TaCo4Al (P-3m1), spins alternating (11-20) planes
functional: LDA
net magnetization: 0.25 μB/atom

tetragonal MnFePd₆ (P4/mmm)
functional: BLYP
net magnetization: 1.08 μB/atom

tetragonal KLaRu₂O₆ (P4/mmm), +2.4% shear deformation between [110] and [001]
functional: PBEsol
remark: doubtful
net magnetization: 0.06 μB/atom

trigonal FeNi₅ (P3̄m1)
functional: WC
net magnetization: 0.97 μB/atom

tetragonal iron thiogallate (P4̄2m)
functional: PBE
remark: not the ground state
net magnetization: 0.57 μB/atom

hexagonal Ta₃CrFe₃Ni₉ (P6̄m2)
functional: PBE
net magnetization: 0.02 μB/atom

W3VS8 (P-6m2), -2.25% biaxial strain in the (0001) plane
functional: r²SCAN
net magnetization: 0.08 μB/atom

monoclinic chromium(II,III) fluoride (C2/c), -2.25% strain applied along the [010] axis
functional: PBE
net magnetization: 1.00 μB/atom

hexagonal FeNbTe₂Se₂ (P6̄m2)
functional: optB86b-vdW
net magnetization: 0.25 μB/atom

orthorhombic TaV₂WO₈ (Cmm2)
functional: PBEsol
remark: not the ground state
net magnetization: 0.23 μB/atom

monoclinic LaTiFe₄Si₄ (C2/m), -1.5% strain applied along the [010] axis
functional: PBE
remark: doubtful
net magnetization: 0.08 μB/atom

TiNbO4 (I-4m2)
functional: PBEsol
net magnetization: 0.09 μB/atom